First-principles data

## Sr2MgSO6 (space group Fm-3m, cubic), Ag substitutional on Mg (Ag_Mg), site fraction 1/4
DFT-PBEsol results
remark: doubtful
total magnetization of the cell: 0.097 μ_B
maximum atom-resolved spin moment: 0.045 μ_B

## Pt-Ni-Ga compound PtNi2Ga (space group I-4m2, tetragonal), (1 0 0) surface plane, thickness t = 7.5 Å
DFT-HSE06 results
remark: doubtful: it includes the strain energy of another functional's geometry
surface formation energy: 1.94 J m-2

## potassium silver carbide (KAgC2) (space group P4/mmm, tetragonal)
PET-OMat-S (machine-learned potential) results
volume per atom: 25.2 Å³/atom

## HfSeTe (space group Pm, monoclinic), free-standing 2D crystal, 2 layers thick
r2SCAN+D3(BJ) results
VBM depth below vacuum: 4.98 eV

## titanium nickel silicide (Ti3Ni2Si4) (space group C2/m, monoclinic)
DFT-r2SCAN results
lattice parameter a: 9.269 Å
lattice parameter b: 3.838 Å
lattice constant c: 7.347 Å

## calcium mercury bromide (Ca2HgBr6) (space group C2/m, monoclinic), free-standing 2D crystal, 2 layers thick
r2SCAN+D3(BJ) results
cleavage energy: 0.19 J m-2

## disodium chromate (space group I-42m, tetragonal), neutral vacancy on the Cr sublattice (V_Cr), 28-atom supercell, elemental reference states
DFT-HSE06 results
remark: doubtful: it includes the strain energy of another functional's geometry
ΔEf: 14.21 eV

## rhodium nickel sulfide (Rh5NiS8) (space group I-4m2, tetragonal), neutral vacancy on the S sublattice (V_S) (next to 4 Rh), periodic cell with 28 atoms
DFT-HSE06 results
DOS within ~0.4 eV of EF: 0.410 states/eV per atom